{"formula": "(Be, Ta) co-doped TiO2 in the α-PbO2 structure (1 Be and 2 Ta on Ti sites per 8 f.u.)", "case": "space group P1, fully optimized lattice, most stable atomic arrangement found", "xc": "HSE06 on r2SCAN+rVV10 geometries", "remark": "not checked against measurements; the α-PbO2-type cell is partly reconstructed; the α-PbO2-type cell's phonons weren't tested", "calculated band-gap energy [eV]": 4.40}
{"formula": "bilayer of MoSSe (Se-Mo-S from the bottom) on MoSSe (S-Mo-Se from the bottom) in AbA BaB stacking", "case": "stacking listed bottom to top, anions in uppercase", "xc": "rev-vdW-DF2", "remark": "not checked against measurements", "calculated band-gap energy [eV]": 1.25}